First-principles data

Q: What does GGA-PBEsol give for PbGeSn<sub>4</sub>S<sub>4</sub>TeSe (Cm)?
A: The volume is 26 Å³/atom.

Q: What does r²SCAN give for a (110) slab of CaTiF<sub>6</sub> (calcium fluorotitanate) (Fm-3m) (11.6 Å film)?
A: The ionization energy is 9.1 eV.

Q: What does HSE give for neutral Vac<sub>Pt</sub> (next to 3 Au, 6 Cu and 3 Pt) in Pt<sub>3</sub>Au<sub>2</sub>Cu<sub>4</sub> (C2/m) (36-atom cell)?
A: The density of states within about 0.4 eV of the Fermi level is 0.263 states/eV per atom.

Q: What does SCAN give for Hf6InGaN (F-43m)?
A: The volume is 18 Å³/atom.

Q: What does HSE give for La<sub>2</sub>Y<sub>3</sub>SbO<sub>8</sub>I<sub>2</sub> (I4mm)?
A: The computed band gap is 2.9 eV.

Task: estimate the r²SCAN+D4 result for neutral Te<sub>Se</sub> in ordered Mg<sub>0.25</sub>Hg<sub>0.75</sub>Se<sub>0.5</sub>Te<sub>0.5</sub> (Cmm2) (32-atom cell, from the pure elements).
Answer: formation energy 0.3 eV

Task: estimate the N12 result for CaZnSiGeN<sub>4</sub> (I-4).
Answer: shear modulus (Hill average) 67.33 GPa, Young's modulus (Hill average) 176.7 GPa, elastic constant C11 281.8 GPa, elastic constant C12 97.66 GPa, elastic constant C13 139.8 GPa and elastic constant C33 152.4 GPa

Q: What does TM give for Cu<sub>3</sub>AgSn<sub>2</sub>S<sub>4</sub>Se<sub>2</sub> (P1) (remark: doubtful: it includes the strain energy of another functional's geometry)?
A: The energy of mixing from Ag2SnS2Se and Cu2SnS2Se in the Cmc21 structure is 1.342 meV/atom.